Task: estimate the HSE06 on r2SCAN geometries result for an In atom (bonded to 5 O at 2.00 to 2.25 Å) in amorphous InGaZnO4 of low density (4.75 g/cm³) (defect-free, quenched sample 5) (remark: such values missed their lab check, which had only other elements; a learned potential made the glass; the sign means little, as η is near 1).
Answer: QCC C_Q for In-115 -223 MHz